Calculated properties

La$_2$NiCdO$_6$ (R3, no. 146), R3 order with 43% unlike pairs / optB86b-vdW+U (remark: doubtful: it includes the strain energy of another functional's geometry) / energy relative to the R-3 order with 57% unlike pairs: 78.84 meV/atom